Q: What does r2SCAN meta-GGA give for orthorhombic AlGaN3Sc (Imm2, No. 44) (+0.75% uniaxial strain along [010])?
A: The softest optical mode frequency at q = 0 (negative if unstable) is 84.27 cm^-1.

Q: What does GGA-PBEsol give for hexagonal AlNi2 (P-62m, No. 189)?
A: The room-temperature resistivity is 8.3 μΩ·cm.

Task: estimate the r2SCAN+SOC result for tetragonal Al2AuNb (P4/mmm, No. 123) (-1% biaxial strain in the (100) plane).
Answer: average DOS within approximately ±0.2 eV of the Fermi level 0.322 states/eV per atom, Fermi-surface average of v_F 4.918 10⁵ m/s, energy difference ΔE with respect to the unstrained lattice 2.406 meV atom⁻¹ and avg. in-plane stress (+ = tension) -2.433 GPa

Task: estimate the HSE06 hybrid DFT result for tetragonal CaHfIr (P4/nmm, No. 129).
Answer: average DOS within approximately ±0.2 eV of the Fermi level 0.837 states/eV per atom

Task: estimate the GGA-PBEsol result for orthorhombic BeHgS2 (Pmc21, No. 26).
Answer: heat of formation -0.60 eV atom⁻¹

Task: estimate the GGA-PBEsol result for rhombohedral Ag2Br6CaPb (R3, No. 146).
Answer: ε_s 12.1

Q: What does HSE06 hybrid DFT give for MoPt (Pmma) (-1% uniaxial strain along [001])?
A: The softest optical mode frequency at q = 0 (negative if unstable) is 102.0 cm^-1.

Task: estimate the HSE06 hybrid DFT result for tetragonal Ru2TiY (P4/mmm, No. 123).
Answer: cell volume per atom 16.7 Å3/atom